DFT results

monoclinic NaCP in Cm, monoclinic, at 0.5 GPa; optPBE-vdW; average electron effective mass: 0.69 m_e
ilmenite-type LiNbO3 in R-3, +0.75% uniaxial strain along [1-100]; mBEEF (remark: doubtful); average electron effective mass: 2.23 m_e